Crystal	Space group	System	Functional	Result	measured
wurtzite ZnS	-	started as wurtzite	r²SCAN	static dielectric constant 8.4	ZnS (phase not stated): static permittivity = 8.3 (bulk value)
Li₃Ag₅	P4/mmm, no. 123	-	optB88-vdW	volume 17.6 Å³ per atom	-